Task: estimate the HSE06 on r2SCAN+rVV10 geometries result for La,Sc-codoped t-Hf₀.₅Zr₀.₅O₂ (P42/nmc) with 6.25% La and 6.25% Sc on the cation sublattice and 3.12% of O sites vacant for charge compensation (stress-free, one quasi-random Hf14Zr14La2Sc2O62 cell) (remark: not checked against measurements; the polar phase is strongly distorted).
Answer: highest filled level relative to the polar Pca21 phase's (aligned at the anions) 0.13 eV and lowest empty level relative to the polar Pca21 phase's (aligned at the anions) 0.29 eV

Task: estimate the ωB97M(2)//PBE0-D3(BJ) result for the gas-phase reaction Cu(iPr-amd) → CuH + CH3CH(CH3)NC(CH3)NC(CH3)CH3 (iPr-amd: N,N'-diisopropylacetamidinate) (remark: not checked against measurements).
Answer: reaction enthalpy at 298 K 143.2 kJ/mol

Q: What does PBEsol (partly with r2SCAN force constants) + T-matrix and Boltzmann transport give for As_Zn in rhombohedral ZnInGaO₄ (space group R3m) (ordered model, charge +1, no free-carrier scattering, averaged over directions) (remark: the same calculation in r2SCAN missed its lab check on dopants that give free carriers; the defect's scattering is probably a little low; the real, disordered material conducts heat much less well; rough, as it relaxed to another structure than r2SCAN's; that move may be an artifact of one k-point)?
A: The lattice thermal conductivity at 300 K (1e17 defects/cm³) is 23.2 W/(m K), the lattice thermal conductivity at 300 K (1e18 defects/cm³) is 22.9 W/(m K), the lattice thermal conductivity at 300 K (1e19 defects/cm³) is 20.7 W/(m K), the lattice thermal conductivity at 300 K (1e20 defects/cm³) is 14.1 W/(m K) and the lattice thermal conductivity at 300 K (1e21 defects/cm³) is 6.32 W/(m K).

Task: estimate the RPBE ΔSCF on r2SCAN+rVV10 geometries result for an O atom (bonded to C; one of 3 alike) of intact adsorbed dicobalt hexacarbonyl tert-butylacetylene on RuAl(110) (clean surface) (coverage 1.00 per nm²) (remark: not checked against measurements; at best metastable, as a reacted form is lower).
Answer: core-level O 1s binding-energy shift (relative to O bonded to C in gaseous CCTBA, after adding the adsorbate-free surface's work function) -1.90 eV